CO on GaN(0001) with a 3/4-monolayer H termination on surface Ga (25% of top Ga uncapped), associative (non-dissociative) adsorption at 0.95 nm⁻² by rev-vdW-DF2//r2SCAN+rVV10 (remark: not checked against measurements; the slab has an unscreened polarization field) -> adsorption energy, negative when adsorption is favourable -0.68 eV
HfZrO4 (space group Pc), vacancy of O next to a vacancy of O, on the O site with 2 Hf + 2 Zr neighbours at a mean 2.19 Å and the O site with 2 Hf + 2 Zr neighbours at a mean 2.19 Å, net spin 1 μB at charge +1 and 0 μB at charge 0, in a metastable form at charge +1 by HISS (remark: the host also self-traps holes; such values missed their lab check) -> photoluminescence linewidth at 0 K for recombination of a valence-band hole with the defect in charge state 0 0.44 eV
CdTe, point defect Re_Cd, charge +1, atom: Cd with 4 Te at 2.82 to 2.93 Å, 4.6 Å from the defect by r²SCAN -> ground-state Bader charge of Cd 0.59 e, change in Cd Bader charge relative to the perfect crystal -0.01 e
reaction Rh(EtCp)(cod)* → Rh(cyclo[CH2CH2CHCHCH2CHCHCH])(EtCp)* + H* on Rh(211) precovered with 7.9 NH per nm², 1.78 nm² cell, cod: 1,5-cyclooctadiene by optB88-vdW//rev-vdW-DF2 (remark: the same calculation in rev-vdW-DF2 missed its lab check on clean surfaces' barriers; it binds differently on the clean surface) -> transition-state destabilisation relative to the clean surface, both energies referenced to the gas (positive = less stable) 2.55 eV